[PBE] ScInGa2O6 (Cm), +1% biaxial strain in the (001) plane: strain energy E_s = 1.481 meV atom⁻¹, average in-plane stress (tensile positive) = 2.159 GPa
[PBEsol] SiGe (Ama2), -0.8% uniaxial strain along [100]: strain energy E_s = 0.637 meV atom⁻¹, uniaxial normal stress (compression negative) = -1.163 GPa